{"formula": "amorphous In-Zn oxide (In:Zn = 2:1)", "case": "In atom (bonded to 5 O; 3.90 Å from the defect) at interstitial H (charge +1; as a hydroxyl; nearest metals Zn at 2.3 Å, In at 2.6 Å, In at 2.7 Å, In at 2.8 Å and In at 2.8 Å)", "xc": "DFT (r2SCAN)", "remark": "not checked against measurements; a learned potential made the glass; without the cell's charged background, about 0.2 eV higher per unit of positive charge; with the core hole its sign may differ", "initial-state In 1s binding-energy shift (relative to its element's mean in the defect-free film) [eV]": 0.00, "initial-state In 1s binding-energy shift (relative to the same atom without the defect) [eV]": 0.13}